Computed values

## Y2In (P63/mmc), (110) surface
DFT (r2SCAN) results
remark: perhaps lowered by a distortion
surface energy σ: 1.10 J m-2

## ordered AgInSe$_{0.5}$S$_{1.5}$(110) surface (C2)
r2SCAN+rVV10 results
surface energy σ: 0.52 J m-2

## KN3O4 (P21/c), (010) surface
DFT (r2SCAN) results
surface energy σ: 0.13 J m-2

## zirconium oxide Zr$_{6}$O (P222$_{1}$), (132) facet
DFT (r2SCAN) results
surface energy σ: 1.93 J m-2

## copper platinum selenide CuPt$_{5}$Se$_{8}$ (F$\bar{4}$3m), (210) facet
DFT (r2SCAN) results
surface energy σ: 0.67 J m-2

## mercury cadmium tungsten telluride Hg$_{8}$Cd$_{3}$WTe$_{12}$ (P1), (111) facet
r2SCAN+rVV10 results
remark: perhaps lowered by a distortion
surface energy σ: 0.25 J m-2

## AgCuHgSiS$_{4}$(001) surface (I$\bar{4}$)
r2SCAN+rVV10 results
surface energy σ: 0.48 J m-2

## Bi3InS6 (P21/m), (100) surface
r2SCAN+rVV10 results
surface energy σ: 0.26 J m-2

## C15 CaAl$_{2}$(100) surface
DFT (r2SCAN) results
surface energy σ: 1.04 J m-2

## yttrium aluminum technetium oxide Y$_{24}$Al$_{7}$TcO$_{48}$ (P1), ($\bar{1}$11) facet
DFT (r2SCAN) results
surface energy σ: 1.12 J m-2

## hafnium tantalum silicide HfTa$_{2}$Si$_{6}$ (C222), (201) facet
DFT (r2SCAN) results
surface energy σ: 1.98 J m-2

## Si$_{2}$H$_{2}$S$_{3}$(111) surface (P$\bar{4}$2$_{1}$c)
r2SCAN+rVV10 results
surface energy σ: 0.16 J m-2

## titanium nitride Ti$_{5}$N$_{2}$ (C2/c), (310) facet
DFT (PBEsol) results
surface energy σ: 2.53 J m-2

## Pb$_{15}$Tm$_{8}$CdSb$_{8}$O$_{48}$(10$\bar{1}$) surface (P1)
DFT (r2SCAN) results
surface energy σ: 0.82 J m-2

## potassium zinc titanium oxide K$_{2}$ZnTiO$_{4}$ (Pca2$_{1}$), (101) facet
DFT (r2SCAN) results
remark: perhaps lowered by a distortion
surface energy σ: 0.66 J m-2

## potassium lithium platinum oxide K$_{3}$LiPtO$_{4}$ (C2/c), (11$\bar{1}$) facet
DFT (r2SCAN) results
surface energy σ: 0.42 J m-2

## hafnium zirconium oxide HfZr$_{2}$O (Pnna), (010) facet
r2SCAN+rVV10 results
surface energy σ: 2.16 J m-2

## Si6O11(C4H10N2)(OH)2 (C2/c), (001) surface
DFT (r2SCAN) results
surface energy σ: 0.18 J m-2

## ordered BeSnAs$_{0.5}$P$_{1.5}$(11$\bar{1}$) surface (C2)
DFT (r2SCAN) results
surface energy σ: 0.94 J m-2

## intermetallic MoCr$_{7}$(01$\bar{1}$2) surface (R$\bar{3}$m)
DFT (r2SCAN) results
surface energy σ: 2.68 J m-2

## molybdenum germanide MoGe$_{2}$ (P6$_{2}$22), (11$\bar{2}$0) facet
DFT (r2SCAN) results
surface energy σ: 1.37 J m-2

## U(C$_{2}$O$_{4}$)$_{2}$·2H$_{2}$O(100) surface (C2/c)
r2SCAN+rVV10 results
surface energy σ: 0.25 J m-2

## magnesium mercury zinc selenide Mg$_{8}$Hg$_{3}$ZnSe$_{12}$ (P1), ($\bar{1}$32) facet
DFT (r2SCAN) results
surface energy σ: 0.43 J m-2

## manganese aluminum chloride MnAlCl$_{6}$ (C2), (130) facet
r2SCAN+rVV10 results
surface energy σ: 0.29 J m-2

## ε-NbN (P63/mmc), (10-10) surface
DFT (r2SCAN) results
surface energy σ: 1.61 J m-2

## strontium indium nitride Sr$_{7}$In$_{3}$N$_{2}$ (Cmmm), (100) facet
DFT (r2SCAN) results
surface energy σ: 0.57 J m-2

## ordered Mg$_{0.5}$Hg$_{0.25}$Zn$_{0.25}$S(114) surface (I$\bar{4}$2m)
DFT (r2SCAN) results
surface energy σ: 0.62 J m-2

## Ga$_{2}$SiSe(101) surface (I$\bar{4}$2d)
r2SCAN+rVV10 results
remark: may be polar
surface energy σ: 0.98 J m-2

## lanthanum nickel antimonide La$_{2}$Ni$_{9}$Sb (Cmmm), (111) facet
DFT (r2SCAN) results
surface energy σ: 1.63 J m-2

## Sn$_{2}$NbSb(PO$_{4}$)$_{6}$(0001) surface (R3)
DFT (r2SCAN) results
remark: may be polar
surface energy σ: 1.17 J m-2

## cherepanovite (RhAs), (011) facet
r2SCAN+rVV10 results
surface energy σ: 1.07 J m-2

## Ta2NbC2 (R-3m), (01-18) surface
DFT (PBEsol) results
surface energy σ: 2.68 J m-2